MoReSe₄, two-dimensional crystal by DFT-r2SCAN -> electronic density of states near the Fermi level (within about 0.2 eV) 0.393 states/eV per atom